Computed values

At the r²SCAN level, HfPtAg₂O₅ [#11] shows a formation energy of -1.43 eV per atom.